Computed values

Compound & Space group & Case & Theory & Result \\
\hline
TiN₃ & P4/nmm & - & DFT-r2SCAN & mass density 3.01 g/cm^3; energy relative to competing phases 150 meV atom⁻¹; cohesive energy 5.61 eV/atom; total density of states (TDOS) at EF 0.33 per eV per atom \\
RuZrSi₂ & Cmcm & (132) surface & DFT-r2SCAN & surface energy per unit area 1.67 J/m² \\
Al₄As₂S₃ & Cc & - & r2SCAN+rVV10 & mass density 2.92 g/cm^3; energy relative to competing phases 29 meV atom⁻¹; cohesive energy 4.31 eV/atom \\
CdPrRbSe₃ & Cmcm & - & r2SCAN+rVV10 & ω_max(Γ) without LO-TO splitting 204 1/cm; frequency ω of the phonon with the highest Raman intensity 179 1/cm; Raman scattering efficiency of the strongest peak above 50 cm⁻¹ 464.0 10⁻⁹ per cm and steradian; fraction of the total integrated Raman intensity in the strongest peak 43 %; differential Raman cross-section per unit volume summed over all non-LO lines above 50 cm⁻¹ 1069.9 10⁻⁹ per cm and steradian \\